Computed values

ordered Mg0.25Zn0.5Cd0.25S0.5Se0.5 (space group No. 6); r²SCAN; static dielectric constant κ: 8.6
LuPdSn (space group No. 189); HSE (remark: doubtful: it includes the strain energy of another functional's geometry); E_f: -1.05 eV/atom
EuAs2O4I (space group No. 123); MACE-MPA-0 (machine-learned potential) (remark: without LO-TO splitting); top zone-centre optical mode: 463 cm⁻¹
ordered RbAuSe0.5Te0.25S0.25 (space group No. 44), under an applied pressure of 4 GPa; r²SCAN; lattice constant a: 6.440 angstrom; lattice parameter b: 12.81 angstrom; lattice constant c: 8.220 angstrom; crystal density: 7.085 g/cm³; mean nearest-neighbour (NN) spacing: 2.698 angstrom; shortest center-to-vertex distance in the Te coordination polyhedron: 2.572 angstrom